When rhombohedral ZnRb<sub>4</sub>Sb<sub>2</sub> (space group R-3m, No. 166) is calculated with PBEsol (remark: without LO-TO splitting), the highest zone-center phonon is 279 cm⁻¹.